According to rev-vdW-DF2, Li adatom on free-standing monolayer InSe (remark: depends on the cell's size; not checked against measurements) has a binding energy of the free neutral atom to the sheet (positive if bound) of 2.13 eV.
At the HSE level, silicon interstitial embedded in the layer of an unsupported 2H-WS<sub>2</sub> monolayer (remark: the same atoms are lower as another defect; not checked against measurements) shows a binding energy of the free neutral atom to the sheet (positive if bound) of -0.60 eV.